Simulation summary

orthorhombic Pd$_4$Al$_3$ [Immm] was studied in PBEsol, where its lowest optical phonon at the zone centre (negative if imaginary) equals 50.07 cm⁻¹.

Within PBEsol, hexagonal RbLiSe [P-6m2] is found to have a lowest optical phonon at the zone centre (negative if imaginary) of 83.28 cm⁻¹, a mean lattice thermal conductivity at 300 K of 2.233 W/(m K), a lattice thermal conductivity across the c axis at 300 K of 2.532 W/(m K), a lattice thermal conductivity along the c axis at 300 K of 1.636 W/(m K), a mean lattice thermal conductivity at 300 K with a single isotope of each element of 2.317 W/(m K) and a mean electronic relative permittivity of 4.013.